First-principles data

YO$_{2}$ (C2/m) by r2SCAN meta-GGA => shortest distance from Y to another atom 2.245 Å